DFT results

Crystal & Symmetry & System & Theory & Result \\
\hline
RuRh₃Al₄ & Im3̄m, cubic & spin-orbit: if heavy & phonons alone in r2SCAN, at 300 K & phonon-limited resistivity at 300 K in r2SCAN, with any correction for spin-orbit coupling 3.03 μΩ cm; mean free path of electrons at 300 K in r2SCAN, with any correction for spin-orbit coupling 63.3 nm \\
BaCd₂InSn & P4/nmm, tetragonal & - & r2SCAN & net magnetic moment 0.00 μB/atom \\